First-principles data

When a single In adatom at an A step (with a square microfacet) of Pd(111) is calculated with transition-state theory on PBEsol (remark: the same calculation in r2SCAN+rVV10 missed its lab check on barriers; the prefactor is assumed, and may be tenfold off), the exchange rate per path for step descent at 25 °C is 12000 s⁻¹, the exchange rate per path for step descent at 100 °C is 490000 s⁻¹, the exchange rate per path for step descent at 250 °C is 3.5e+07 s⁻¹ and the exchange rate per path for step descent at 400 °C is 3.8e+08 s⁻¹.
When one Fe adatom at the triangular-microfaceted B step of the Ag(111) surface is calculated with transition-state theory on RPBE with r2SCAN+rVV10's prefactor (remark: the same calculation in r2SCAN+rVV10 missed its lab check on barriers; the prefactor is assumed, and may be tenfold off; only a scale, as the barrier is under 3 kT), the exchange rate per path for step descent at 25 °C is 1.3e+11 s⁻¹, the exchange rate per path for step descent at 100 °C is 2.2e+11 s⁻¹, the exchange rate per path for step descent at 250 °C is 4.3e+11 s⁻¹ and the exchange rate per path for step descent at 400 °C is 6.1e+11 s⁻¹.
We ran transition-state theory on PBEsol on an isolated Zr adatom at a close-packed step edge of V(110) (remark: the same calculation in r2SCAN+rVV10 missed its lab check on barriers; the prefactor is assumed, and may be tenfold off) and found that its exchange rate per path for step descent at 25 °C is 2.4e+06 s⁻¹, its exchange rate per path for step descent at 100 °C is 3.7e+07 s⁻¹, its exchange rate per path for step descent at 250 °C is 8.5e+08 s⁻¹ and its exchange rate per path for step descent at 400 °C is 4.8e+09 s⁻¹.
When an isolated Ti adatom at a close-packed step edge of Ta(110) is calculated with transition-state theory on PBEsol (remark: the same calculation in r2SCAN+rVV10 missed its lab check on barriers; functionals disagree on its spin; the prefactor is assumed, and may be tenfold off), the exchange rate per path for step descent at 25 °C is 110 s⁻¹, the exchange rate per path for step descent at 100 °C is 13000 s⁻¹, the exchange rate per path for step descent at 250 °C is 3e+06 s⁻¹ and the exchange rate per path for step descent at 400 °C is 6.1e+07 s⁻¹.
We ran transition-state theory on r2SCAN+rVV10 with PBEsol's prefactor on a single In adatom at a B step (with a triangular microfacet) of Rh(111) (remark: this method missed its lab check on barriers; the slab's magnetism may be an artefact; the prefactor is assumed, and may be tenfold off) and found that its exchange rate per path for step descent at 25 °C is 58 s⁻¹, its exchange rate per path for step descent at 100 °C is 6900 s⁻¹, its exchange rate per path for step descent at 250 °C is 1.6e+06 s⁻¹ and its exchange rate per path for step descent at 400 °C is 3.3e+07 s⁻¹.
When a single Al adatom at a B step (with a triangular microfacet), with Cu in every second site of its edge, of Al(111) is calculated with transition-state theory on PBEsol with r2SCAN+rVV10's prefactor (remark: the same calculation in r2SCAN+rVV10 missed its lab check on barriers; the added element's arrangement is assumed), the exchange rate per path for step descent at 25 °C is 2.4e+08 s⁻¹, the exchange rate per path for step descent at 100 °C is 1.6e+09 s⁻¹, the exchange rate per path for step descent at 250 °C is 1.4e+10 s⁻¹ and the exchange rate per path for step descent at 400 °C is 4.8e+10 s⁻¹.
When a single Zr adatom at an A step (with a square microfacet) of Ir(111) is calculated with transition-state theory on RPBE with r2SCAN+rVV10's prefactor (remark: the same calculation in r2SCAN+rVV10 missed its lab check on barriers; the prefactor is assumed, and may be tenfold off), the exchange rate per path for step descent at 25 °C is 2.9 s⁻¹, the exchange rate per path for step descent at 100 °C is 730 s⁻¹, the exchange rate per path for step descent at 250 °C is 400000 s⁻¹ and the exchange rate per path for step descent at 400 °C is 1.3e+07 s⁻¹.
When a single Ni adatom at an A step (with a square microfacet) of Au(111) is calculated with transition-state theory on PBEsol with r2SCAN+rVV10's prefactor (remark: the same calculation in r2SCAN+rVV10 missed its lab check on barriers; the prefactor is assumed, and may be tenfold off; only a scale, as the barrier is under 3 kT), the exchange rate per path for step descent at 400 °C is 1.7e+11 s⁻¹.
When one Sn adatom at the triangular-microfaceted B step of the Hf(0001) surface is calculated with transition-state theory on PBEsol (remark: the same calculation in r2SCAN+rVV10 missed its lab check on barriers; the prefactor is assumed, and may be tenfold off; only a scale, as the barrier is under 3 kT), the exchange rate per path for step descent at 400 °C is 1.5e+11 s⁻¹.
When an isolated Pd adatom at a close-packed step edge of Cu(100) is calculated with transition-state theory on RPBE with r2SCAN+rVV10's prefactor (remark: the same calculation in r2SCAN+rVV10 missed its lab check on barriers; the prefactor is assumed, and may be tenfold off), the exchange rate per path for step descent at 25 °C is 150 s⁻¹, the exchange rate per path for step descent at 100 °C is 18000 s⁻¹, the exchange rate per path for step descent at 250 °C is 4e+06 s⁻¹ and the exchange rate per path for step descent at 400 °C is 8.2e+07 s⁻¹.
When a single Ir adatom at an A step (with a square microfacet) of Pt(111) is calculated with transition-state theory on PBEsol (remark: the same calculation in r2SCAN+rVV10 missed its lab check on barriers; functionals disagree on its spin; the prefactor is assumed, and may be tenfold off), the exchange rate per path for step descent at 25 °C is 6e+10 s⁻¹ and the exchange rate per path for step descent at 100 °C is 1.3e+11 s⁻¹.
We ran transition-state theory on RPBE on a single Al adatom at a close-packed step of fcc Co(100) (remark: the same calculation in r2SCAN+rVV10 missed its lab check on barriers; the prefactor is assumed, and may be tenfold off) and found that its exchange rate per path for step descent at 25 °C is 100 s⁻¹, its exchange rate per path for step descent at 100 °C is 14000 s⁻¹, its exchange rate per path for step descent at 250 °C is 4.1e+06 s⁻¹ and its exchange rate per path for step descent at 400 °C is 9.4e+07 s⁻¹.
When a single Ru adatom at an A step (with a square microfacet) of Os(0001) is calculated with transition-state theory on PBEsol with r2SCAN+rVV10's prefactor (remark: the same calculation in r2SCAN+rVV10 missed its lab check on barriers; the prefactor is assumed, and may be tenfold off), the exchange rate per path for step descent at 25 °C is 2.9e-08 s⁻¹, the exchange rate per path for step descent at 100 °C is 0.00032 s⁻¹, the exchange rate per path for step descent at 250 °C is 13 s⁻¹ and the exchange rate per path for step descent at 400 °C is 4800 s⁻¹.